Relaxed structures from a DFT study of the aqueous equilibrium [Y(NO3)(H2O)7]²⁺ ⇌ [Y(NO3)(OH)(H2O)5]⁺ + H2O + H⁺; ligand, in any protonation state: nitrate

They can include metastable forms and fragments. Learned potentials proposed many of the starting structures.

A dissolved species (11 H, 1 N, 9 O and 1 Y atoms, charge +1, singlet), relaxed in B3LYP-D4 in a continuum of water:
22
pbc="F F F"
Y 0.106 -0.245 -0.138
O -1.655 3.418 0.888
N -1.164 2.34 0.575
O -1.876 1.347 0.261
O 0.091 2.164 0.553
O -0.713 0.363 -2.328
O 2.062 0.01 1.284
O 1.904 0.706 -1.467
O -1.927 -1.541 -0.428
O 0.941 -2.166 -0.569
O -0.621 -0.676 2.123
H -1.617 0.081 -2.541
H -0.177 0.138 -3.105
H 2.03 0.721 1.944
H 2.344 -0.782 1.769
H 2.707 0.874 -0.949
H 1.728 1.53 -1.949
H -2.735 -1.21 -0.004
H -1.87 -2.478 -0.185
H 1.882 -2.342 -0.704
H 0.015 -1.091 2.729
H -1.453 -1.16 2.24

A dissolved species (13 H, 1 N, 10 O and 1 Y atoms, charge +1, singlet), relaxed in B3LYP-D4 in a continuum of water:
25
pbc="F F F"
Y 0.39 0.137 0.069
O -1.785 -0.839 0.95
N -2.719 -1.492 0.404
O -3.303 -2.374 1.045
O -3.048 -1.233 -0.776
O -0.46 1.481 1.894
O 0.714 2.482 -0.574
O 0.284 -2.068 -0.883
O -1.357 0.768 -1.485
O 2.439 0.387 0.704
O 1.435 0.192 -2.163
O 0.69 -1.414 1.933
H 2.272 -0.293 -2.233
H 0.628 -2.267 -1.767
H -0.079 3.038 -0.629
H -0.804 1.014 2.672
H -1.131 0.838 -2.425
H 3.046 0.928 0.182
H -0.122 -1.632 2.417
H 1.346 -1.164 2.603
H 1.348 2.983 -0.037
H 0.498 -2.835 -0.328
H 0.136 2.164 2.24
H 1.651 1.108 -2.4
H -2.07 0.09 -1.413

A dissolved species (9 H, 1 N, 8 O and 1 Y atoms, charge +1, singlet), relaxed in B3LYP-D4 in a continuum of water:
19
pbc="F F F"
Y 0.116 -0.008 -0.367
O 0.898 2.336 -0.271
N -0.236 2.866 -0.47
O -1.202 2.059 -0.624
O -0.388 4.075 -0.512
O -0.347 0.21 1.993
O -2.167 -0.696 -0.37
O 2.361 -0.121 0.419
O 0.511 -0.302 -2.381
O 0.332 -2.328 0.152
H -0.152 -2.689 0.913
H -1.185 -0.081 2.385
H -2.824 -0.131 -0.808
H 0.693 -0.489 -3.306
H 2.78 0.667 0.8
H 0.22 -2.974 -0.564
H -2.373 -1.605 -0.641
H 0.331 0.077 2.674
H 2.632 -0.867 0.977

A dissolved species (11 H, 1 N, 9 O and 1 Y atoms, charge +1, singlet), relaxed in B3LYP-D4 in a continuum of water:
22
pbc="F F F"
Y -0.063 -0.011 -0.163
O -1.204 -1.068 1.84
N -1.781 -1.996 1.205
O -1.555 -2.044 -0.04
O -2.517 -2.802 1.76
O -2.376 0.684 -0.309
O 2.229 0.542 -0.813
O 0.957 0.906 1.866
O 1.386 -1.853 0.445
O -0.05 -0.447 -2.261
O -0.114 2.397 -0.417
H 1.576 1.651 1.814
H -0.783 -0.911 -2.689
H 2.264 -1.804 0.035
H 0.755 2.83 -0.425
H 2.684 1.249 -0.329
H -2.997 0.088 -0.758
H 1.077 -2.762 0.305
H 1.36 0.275 2.484
H -0.578 2.74 -1.199
H -2.613 1.579 -0.597
H 2.345 0.753 -1.754

A dissolved species with 12 outer waters (35 H, 1 N, 21 O and 1 Y atoms, charge +1, singlet), relaxed in B3LYP-D4 in a continuum of water:
58
pbc="F F F"
Y 0.484 0.432 -0.971
O -0.757 4.447 -1.304
N -0.357 3.301 -1.154
O 0.253 2.682 -2.08
O -0.522 2.665 -0.079
O 0.008 -0.258 -3.263
O 2.149 1.47 0.344
O 2.461 0.583 -2.333
O -1.874 0.4 -1.209
O 1.002 -1.738 -0.837
O -0.16 -0.159 1.297
H -0.255 0.496 -3.848
H -0.748 -0.886 -3.285
H 1.904 2.093 1.078
H 2.867 0.896 0.706
H 3.344 0.303 -1.966
H 2.339 0.083 -3.155
H -2.519 0.488 -0.466
H -2.197 -0.347 -1.764
H 1.542 -2.089 -1.559
H 0.561 -0.735 1.641
H -0.973 -0.73 1.37
O -1.196 -3.162 -0.637
H -0.985 -4.107 -0.612
H -0.312 -2.673 -0.706
O -2.277 -1.817 1.482
H -1.973 -2.426 0.766
H -2.245 -2.318 2.331
O -2.694 2.86 1.772
H -2.027 3.012 1.075
H -3.114 2.012 1.504
O -2.22 -3.097 3.92
H -1.657 -2.614 4.545
H -1.84 -3.99 3.894
O -3.652 0.409 0.867
H -4.573 0.248 0.615
H -3.291 -0.459 1.178
O 1.502 3.176 2.346
H 2.187 3.226 3.029
H 0.734 2.719 2.779
O 4.835 -0.139 -1.3
H 4.64 -0.274 -0.342
H 5.133 -1.002 -1.625
O -0.713 2.002 -4.632
H -0.148 2.273 -5.372
H -0.411 2.538 -3.872
O 1.932 -1.957 1.581
H 1.637 -2.016 0.614
H 1.875 -2.849 1.952
O -2.213 -1.831 -2.754
H -1.952 -2.483 -2.056
H -2.951 -2.217 -3.247
O -0.622 1.753 3.287
H -0.448 1.03 2.643
H -1.405 2.206 2.897
O 4.014 -0.302 1.295
H 4.524 -0.125 2.1
H 3.35 -1.005 1.522

A dissolved species with 12 outer waters (37 H, 1 N, 22 O and 1 Y atoms, charge +1, singlet), relaxed in B3LYP-D4 in a continuum of water:
61
pbc="F F F"
Y -0.438 0.642 -0.484
O -2.652 -0.121 0.386
N -3.583 -0.865 -0.021
O -4.193 -1.575 0.801
O -3.895 -0.878 -1.227
O -1.258 2.208 1.122
O -0.148 2.831 -1.475
O -0.535 -1.683 -1.072
O -2.067 0.938 -2.229
O 1.666 1.001 0.244
O 0.989 0.371 -2.499
O -0.081 -0.48 1.713
H 1.507 -0.46 -2.399
H 0.367 -1.995 -1.329
H -0.964 3.349 -1.525
H -1.684 1.831 1.933
H -1.732 0.728 -3.136
H 2.251 1.378 -0.43
H -0.832 -0.968 2.114
H 0.658 -1.108 1.653
H 0.545 3.443 -1.123
H -0.841 -2.313 -0.359
H -0.459 2.687 1.452
H 1.659 1.097 -2.514
H -2.809 0.316 -2.064
O -1.742 -2.349 -3.518
H -1.295 -3.159 -3.805
H -1.369 -2.156 -2.627
O 2.636 -1.337 0.796
H 2.313 -0.386 0.606
H 3.497 -1.252 1.232
O -0.872 0.089 -4.542
H -0.068 0.198 -3.987
H -1.165 -0.83 -4.34
O 1.93 4.309 -0.506
H 1.949 5.274 -0.591
H 1.842 4.118 0.453
O 1.287 3.028 1.87
H 1.497 2.222 1.299
H 1.254 2.67 2.777
O -2.326 -1.658 2.881
H -3.129 -1.667 2.315
H -2.528 -2.192 3.664
O -1.174 -3.46 0.828
H -0.241 -3.637 1.102
H -1.569 -2.984 1.584
O 0.554 1.176 3.93
H 1.006 0.675 4.625
H 0.469 0.556 3.171
O -2.244 1.188 3.496
H -1.348 1.243 3.89
H -2.365 0.229 3.338
O 2.068 -2.053 -1.759
H 2.471 -1.915 -0.866
H 2.526 -2.801 -2.169
O 2.866 2.396 -2.361
H 2.689 3.122 -1.725
H 3.802 2.174 -2.251
O 1.481 -3.788 1.484
H 1.916 -4.475 0.957
H 1.913 -2.946 1.216

A dissolved species with 12 outer waters (39 H, 1 N, 23 O and 1 Y atoms, charge +1, singlet), relaxed in B3LYP-D4 in a continuum of water:
64
pbc="F F F"
Y 0.203 -0.257 0.341
O -0.806 -2.373 1.475
N -1.766 -3.141 1.209
O -2.487 -3.56 2.129
O -1.979 -3.473 0.021
O -1.536 0.39 1.97
O -0.906 1.814 -0.457
O 0.524 -2.361 -1.044
O -1.881 -0.767 -0.937
O 1.289 1.623 1.076
O 1.054 0.377 -1.852
O 1.073 -0.905 2.586
H 1.735 -0.209 -2.267
H -0.199 -2.967 -0.796
H -1.881 1.798 -0.597
H -1.693 -0.244 2.714
H -1.697 -0.581 -1.897
H 2.072 1.39 1.593
H 0.528 -1.642 2.906
H 1.066 -0.237 3.32
H -0.736 2.55 0.149
H 0.437 -2.262 -2.028
H -1.214 1.225 2.39
H 1.486 1.26 -1.766
H -2.096 -1.716 -0.879
O 2.589 -0.893 0.342
H 3.247 -0.34 -0.143
H 2.859 -0.889 1.273
O -2.128 -1.36 3.998
H -2.976 -1.136 4.412
H -2.297 -2.192 3.512
O 2.388 2.607 -1.053
H 1.945 2.353 -0.173
H 2.271 3.559 -1.18
O 0.386 -2.196 -3.773
H -0.249 -1.46 -3.891
H 1.256 -1.791 -3.928
O 4.299 0.685 -1.152
H 3.776 1.524 -1.146
H 5.195 0.916 -0.867
O 3 -3.508 -1.606
H 2.139 -3.207 -1.238
H 3.609 -3.499 -0.852
O 0.96 0.888 4.624
H 1.827 1.211 4.913
H 0.544 1.649 4.152
O -1.193 0.078 -3.401
H -1.798 0.847 -3.535
H -0.389 0.423 -2.951
O -3.037 2.132 -3.517
H -3.336 2.02 -2.587
H -2.636 3.014 -3.547
O 3.114 -1.066 -2.981
H 3.719 -0.481 -2.477
H 3.174 -1.936 -2.522
O -4.193 1.327 1.772
H -4.211 2.168 2.255
H -3.273 0.994 1.878
O -0.247 2.602 2.897
H -0.447 3.545 2.816
H 0.396 2.353 2.145
O -3.628 1.372 -0.916
H -3.256 0.463 -0.907
H -3.99 1.493 -0.008
